Simulation summary

HSE06 predicts that Cu3AsS4 (space group P-43m, No. 215) ((111) plane strained biaxially by +3%, remaining dimensions unchanged) has an energy relative to the unstrained cell of 16.89 meV/atom and a mean in-plane stress, positive in tension of 4.511 GPa.
HSE06 gives Pb2Sb2O7 (space group C2/m, No. 12) (with the lattice vectors of Ca2Sb2O7) a calculated smallest direct gap of 2.378 eV.
r2SCAN predicts that Mg2ScTi3C2Sn2 (space group Fmmm, No. 69) has an energy of formation of -0.51 eV per atom.
LDA gives NaTl2TaO4 (space group Cm, No. 8) a hole mass (harmonic mean over directions) of 1.421 m_e.
PBEsol predicts that GaO (space group Imm2, No. 44) (under uniaxial strain of +1% in the [010] direction, other dimensions fixed) has a lowest optical phonon at the zone centre (negative if imaginary) of 131.2 cm⁻¹, a mean electronic relative permittivity of 4.602 and a long-wavelength refractive index (mean over directions) of 2.145.
MS2 predicts that LiYPdSn (space group F-43m, No. 216) has a calculated smallest direct gap of 0.955 eV.
PBEsol predicts that CsNaCdSnS4 (space group I-4) has a hole mass (harmonic mean over directions) of 0.953 m_e, a shear modulus (Hill average) of 11.58 GPa, a Young's modulus (Hill average) of 30.46 GPa, an elastic constant C11 of 57.59 GPa and an elastic constant C12 of 28.60 GPa.
PBEsol predicts that B7N2P4As (space group R3m, No. 160) has a transverse speed of sound in a polycrystal of 6.092 km/s and an elastic Debye temperature of 923.3 K.